Simulation summary

compound  space group  method  remark  isotropic aggregate V$_S$ [km s⁻¹]  elastic-constant Debye temperature T$_D$ [K]
Fe$_3$Co$_4$Ge  P4/mmm  HSE06 hybrid DFT  -  3.618  525.5
Mn$_2$Co$_3$RuSn$_2$  Fmmm  MACE-MPA-0 (machine-learned potential)  -  2.937  405.1
FeCo$_2$In$_3$Ga  C2/m  SevenNet-l3i5 (machine-learned potential)  -  2.074  271.7
Ti$_6$Rh$_2$MnCo$_3$  I4mm  r2SCAN meta-GGA  doubtful  3.369  467.9
MgZn3Te3Se  Amm2  HSE06 hybrid DFT  -  2.045  222.4
Al$_4$PAs$_3$  I$\bar{4}$2m  DFT-LDA  -  3.509  416.5
Hg3CdSSeTe2  Amm2, No. 38  PET-OMAD-S (machine-learned potential)  -  1.208  130.0
InAlPSb  P$\bar{4}$m2  r2SCAN meta-GGA  -  2.714  298.7
BeZnCd$_4$Se$_6$  Cm  HSE06 hybrid DFT  -  2.010  227.8
In4AlAs5  I-4m2  r2SCAN meta-GGA  -  2.456  270.6
SnPb5C4Ge2  P1  PET-MAD-S 1.6 (machine-learned potential)  -  2.081  246.1
ZnMg3SeTe3  Pmm2  DFT (PBEsol)  -  1.859  199.8
Co$_3$Al$_2$Ga  P$\bar{3}$m1  PET-OMAD-S (machine-learned potential)  -  3.633  536.6
Cd$_3$PbS$_4$  Pm$\bar{3}$m  HSE06 hybrid DFT  -  2.305  273.8
GaAlTeSSe  P1  MACE-MPA-0 (machine-learned potential)  -  2.158  237.5
InAl$_3$BiAs$_3$  Pm  HSE06 hybrid DFT  -  2.630  292.9
In$_2$Ga$_2$AlAs$_5$  Imm2  DFT (PBEsol)  -  2.589  294.3
Fe$_3$Cu$_4$Ga  P4/mmm  DFT (PBEsol)  -  2.764  407.9
YSn$_3$As$_4$  Pm$\bar{3}$m  DFT-LDA  -  2.459  286.3
NiIr3Co4  C222  PET-OMat-S (machine-learned potential)  -  2.880  412.2
Cu2ZnSnSe2S2  Cmm2  MACE-MPA-0 (machine-learned potential)  -  2.105  250.4
Sn$_2$GeSi$_5$  Pmm2  HSE06 hybrid DFT  -  3.644  418.1
Rb$_2$PdSeS  C2/m  PBE0  -  1.825  199.2
Al4NAs2P  P3m1  HSE06 hybrid DFT  -  3.167  397.6